Computed values

We ran PET-OMAD-S (machine-learned potential) on SnGe2S3 (Cm) and found that its bulk modulus is 41 GPa.
When AlB2-type chromium diboride (P6/mmm, #191) is calculated with PBEsol (remark: not the ground state), the density is 5.542 g/cm³, the mean distance to the nearest neighbour is 1.889 Å, the lattice constant a is 2.966 Å, the lattice constant c is 2.896 Å and the mean distance from the Cr site to its 12 nearest neighbours is 2.242 Å. When CrB2 (P6/mmm) is measured, the density is 5.16 g/cm³ (AlB2 type, X-ray density) and a = 2.969 Å (hexagonal).
When ZrNbO4 (P21/m, #11) is calculated with SevenNet-l3i5 (machine-learned potential), the energy of formation is -2.8 eV/atom.
We ran PBEsol on AgCu4NiSn2 (Pm, #6) and found that its volume is 14 Å³/atom.